First-principles data

PET-OMAD-S (machine-learned potential) run on AuAlGa (space group F-43m) finished: K_0 = 95 GPa
PET-OMAD-S (machine-learned potential) run on In2AlAs3 (space group P3m1) finished: K_0 = 57 GPa